First-principles data

Task: estimate the rVV10 result for Fe3CoMn2 (space group P4/mmm) (remark: doubtful).
Answer: density of states N(E) averaged over approximately EF ± 0.2 eV 1.243 states/eV per atom, spin polarization P close to the Fermi level -13.32 % and maximum spin magnetic moment on a single atom 1.516 μ_B

Task: estimate the optB86b-vdW result for SrAu2ZnGa (space group I-4m2).
Answer: density of states N(E) averaged over approximately EF ± 0.2 eV 0.467 states/eV per atom

Task: estimate the TM result for HfAuCu (space group P4/nmm).
Answer: density of states N(E) averaged over approximately EF ± 0.2 eV 0.461 states/eV per atom

Task: estimate the r²SCAN result for Ca2CoNiIn4 (space group Amm2) (constrained to the Ca2NiAuIn4 lattice).
Answer: density of states N(E) averaged over approximately EF ± 0.2 eV 0.490 states/eV per atom, spin polarization P close to the Fermi level -18.20 % and maximum spin magnetic moment on a single atom 1.701 μ_B

Q: What does HISS give for Mo3As (space group Pm-3n) (remark: doubtful)?
A: The density of states N(E) averaged over approximately EF ± 0.2 eV is 0.402 states/eV per atom.

Q: What does HSE give for LaZnGa2Al4 (space group P4/mmm)?
A: The density of states N(E) averaged over approximately EF ± 0.2 eV is 0.328 states/eV per atom.

Q: What does HSE give for Hf3TaC (space group Pm-3m)?
A: The density of states N(E) averaged over approximately EF ± 0.2 eV is 0.955 states/eV per atom, the VRH shear modulus G is 85.54 GPa, the Hill Young's modulus EH is 218.4 GPa, the elastic stiffness coefficient c11 is 275.9 GPa, the elastic stiffness coefficient c12 is 106.4 GPa and the elastic stiffness coefficient c44 is 86.05 GPa.

Task: estimate the LDA result for MnRu2Bi (space group Fm-3m).
Answer: density of states N(E) averaged over approximately EF ± 0.2 eV 0.736 states/eV per atom, mean magnitude of the group velocity on the Fermi surface 2.692 10⁵ m/s, spin polarization P close to the Fermi level 93.47 % and maximum spin magnetic moment on a single atom 3.342 μ_B

Task: estimate the LAK result for HfRu4Pt (space group F-43m).
Answer: density of states N(E) averaged over approximately EF ± 0.2 eV 1.509 states/eV per atom

Q: What does HISS+SOC give for Ca2PtAuP2 (space group P-6m2) ((001) plane strained biaxially by +3%)?
A: The density of states N(E) averaged over approximately EF ± 0.2 eV is 0.151 states/eV per atom, the strain energy per atom is 15.98 meV/atom and the average of the two in-plane principal stresses (tension taken as positive) is 4.094 GPa.

Task: estimate the HSE result for HfTaNbC3 (space group P3m1).
Answer: density of states N(E) averaged over approximately EF ± 0.2 eV 0.215 states/eV per atom

Task: estimate the r²SCAN result for RuCu8 (space group I4/mmm) (at 3 GPa).
Answer: density of states N(E) averaged over approximately EF ± 0.2 eV 0.631 states/eV per atom

Task: estimate the r²SCAN result for Eu2Fe4AsP3 (space group Amm2) (constrained to the Eu2Pd4AsP3 lattice) (remark: doubtful: the cells may be in different spin or electronic states, so their differences needn't come from the stated change).
Answer: density of states N(E) averaged over approximately EF ± 0.2 eV 0.767 states/eV per atom and spin polarization P close to the Fermi level 52.10 %

Task: estimate the optB88-vdW+SOC result for MnCo2Ge (space group Fm-3m) (under 10 GPa).
Answer: density of states N(E) averaged over approximately EF ± 0.2 eV 0.301 states/eV per atom, maximum spin magnetic moment on a single atom 2.953 μ_B and max. abs. orbital moment on a single atom 0.028 μ_B
Measurements on MnCo2Ge (Fm-3m) at ambient pressure find an ordered moment of 3.61 μB (for Mn, spin moment, neutron scattering).

Task: estimate the GGA-PBEsol result for Ge4Si3C (space group P3m1).
Answer: density of states N(E) averaged over approximately EF ± 0.2 eV 0.097 states/eV per atom

Task: estimate the r²SCAN result for Y4SnN2S (space group P-6m2).
Answer: density of states N(E) averaged over approximately EF ± 0.2 eV 0.302 states/eV per atom